{"compound": "oxygen on a monolayer of W on Mo(110)", "method": "the mean of r2SCAN and BEEF-vdW", "O adsorption energy at 1/4 ML coverage [eV]": -4.09, "adsorption energy of oxygen on increasing the coverage from 1/4 to 1/2 ML [eV]": -4.02, "E_ads(O) from 1/2 to 1 ML [eV]": -3.52, "work function change at 1/4 ML [eV]": -0.08, "O–surface stretching frequency at 1/4 ML [1/cm]": 506, "energy of interchanging the first and second layers of the O-covered surface [eV atom⁻¹]": -0.12}
{"compound": "O adsorbed on monolayer Tc on Re(0001) under -2% strain", "method": "RPA (VASP, free layers: 2, layers: 4)", "O adsorption energy at 1/4 ML coverage [eV]": -3.48, "adsorption energy of oxygen on increasing the coverage from 1/4 to 1/2 ML [eV]": -3.25}
{"compound": "oxygen on a monolayer of Tc on Au(111)", "method": "BEEF-vdW (VASP, free layers: 2, k points: 12, layers: 4)", "O adsorption energy at 1/4 ML coverage [eV]": -4.34}
{"compound": "oxygen on a monolayer of Pt on Ir(111) at +2% strain", "method": "r2SCAN (VASP)", "O adsorption energy at 1/4 ML coverage [eV]": -0.94, "O–surface stretching frequency at 1/4 ML [1/cm]": 450}
{"compound": "oxygen adlayer on Sc(0001)", "method": "r2SCAN (our DFT code, free layers: 2, k points: 12, layers: 4)", "O adsorption energy at 1/4 ML coverage [eV]": -6.84}
{"compound": "oxygen on Re(0001) at +2% strain", "method": "r2SCAN (VASP, cutoff ev: 700)", "O adsorption energy at 1/4 ML coverage [eV]": -3.90, "adsorption energy of oxygen on increasing the coverage from 1/4 to 1/2 ML [eV]": -3.85}
{"compound": "O-covered Ir–Os–Ir(111) surface", "method": "r2SCAN (VASP, free layers: 2, k points: 12, layers: 5, spin orbit: False)", "O adsorption energy at 1/4 ML coverage [eV]": -1.60, "O–surface stretching frequency at 1/4 ML [1/cm]": 487}
{"compound": "oxygen adlayer on Cr(110)", "method": "the mean of r2SCAN and BEEF-vdW", "O adsorption energy at 1/4 ML coverage [eV]": -4.53, "adsorption energy of oxygen on increasing the coverage from 1/4 to 1/2 ML [eV]": -3.77, "E_ads(O) from 1/2 to 1 ML [eV]": -2.82, "work function change at 1/4 ML [eV]": 0.06, "O–surface stretching frequency at 1/4 ML [1/cm]": 527, "energy of interchanging the first and second layers of the O-covered surface [eV atom⁻¹]": 0.00}
{"compound": "oxygen adsorbed on Pd(111) strained by -2.7%", "method": "r2SCAN (our DFT code, four layers)", "O adsorption energy at 1/4 ML coverage [eV]": -1.36, "work function change at 1/4 ML [eV]": 0.52}
{"compound": "O-covered Cu monolayer on Cu/Ni(111) under a strain of +6%", "method": "the mean of r2SCAN and BEEF-vdW", "O adsorption energy at 1/4 ML coverage [eV]": -1.77, "adsorption energy of oxygen on increasing the coverage from 1/4 to 1/2 ML [eV]": -0.44, "energy of interchanging the first and second layers of the O-covered surface [eV atom⁻¹]": 0.00}
{"compound": "oxygen adsorbed on Rh(111) strained by +2%", "method": "r2SCAN (our DFT code, four layers)", "O adsorption energy at 1/4 ML coverage [eV]": -2.18}
{"compound": "oxygen adsorbed on Ta(110) strained by -2%", "method": "BEEF-vdW (Quantum ESPRESSO, free layers: 2, k points: 12, layers: 4)", "O adsorption energy at 1/4 ML coverage [eV]": -4.79, "work function change at 1/4 ML [eV]": -0.21}